Calculated properties

Formula  Space group  Method  Result
CuMgO2  P21/m  r2SCAN meta-GGA  dE_g/dP -10.2 meV/GPa; computed band gap volume deformation potential 0.89 eV; computed dE_g^dir/d ln V 0.93 eV; slope of ln(magnetic moment) vs. ln(volume) 0.20; bulk modulus 86.7 GPa
CaIn2S4  Cccm  r2SCAN meta-GGA  dE_g/dP 25.0 meV/GPa; computed band gap volume deformation potential -0.96 eV; computed dE_g^dir/d ln V -1.36 eV; bulk modulus 38.3 GPa